Calculated properties

| Formula | Symmetry | Theory | Result |
|---|---|---|---|
| NiIr | C2/m | DFT (r2SCAN) | density of states at the Fermi energy 1.01 per eV per atom |
| CuGa5Ti4 | P4/m | DFT (r2SCAN) | modulus of rigidity 71.2 GPa; tensile modulus 180 GPa; Poisson coefficient 0.26; density ρ 6.65 g cm⁻³; B 127 GPa; universal elastic anisotropy index 0.34 |
| Gd2O5Re | I4/m | DFT (r2SCAN) | density of states effective mass for electrons 3.5 mₑ; conduction band effective density of states Nc at 300 K 1.6e+20 cm^-3; separation between the lowest conduction band and the next one of the same spin 0.04 eV; hole effective mass 3.5 mₑ; DOS effective mass m*_DOS (holes) 14 mₑ; effective valence band density of states (300 K) 1.3e+21 cm^-3 |
| CuNiZn5 | P4/mmm | DFT (r2SCAN) | atomic volume 13.8 Å³ per atom |